First-principles data

Compound, System, Method, Remark, Isotropic ²⁷Al hyperfine coupling a [MHz], Axial ²⁷Al hyperfine coupling b (A∥ = a + 2b) [MHz]
2H-aluminum nitride, "Mo_Al center, charge -1, spin 2, about C1 symmetry, nucleus: Al with 4 N at 1.82 to 1.91 Å, 3.21 Å from the atom with the most spin", PBEsol on HSE06 geometries, the isotropic part lacks core polarization, 8.41, -0.50
α-alumina, "Ir_Al center, charge +3, spin 3/2, about C3 symmetry, nucleus: Al with 6 O at 1.78 to 2.12 Å, 2.92 Å from the atom with the most spin, mean of 3 alike", r2SCAN on HSE06 geometries, the isotropic part lacks core polarization, 2.48, 0.91